Mn5Li2As4 [I-42m] by r2SCAN+rVV10 => density 4.62 g/cc, decomposition energy (negative if stable) 11 meV/atom, cohesive energy Ec 3.54 eV per atom
SmSbSe [P4/nmm] by r2SCAN+rVV10 => density 7.48 g/cc, decomposition energy (negative if stable) -68 meV/atom, electronic density of states at the Fermi level N(EF) 0.07 per eV per atom
FeNa2IO6 [P-31c] by r2SCAN => density 4.37 g/cc, decomposition energy (negative if stable) 24 meV/atom, cohesive energy Ec 3.74 eV per atom
AlPd2Mg [Fm-3m] by PBE => density 7.20 g/cc, cohesive energy Ec 3.91 eV per atom, electronic density of states at the Fermi level N(EF) 0.38 per eV per atom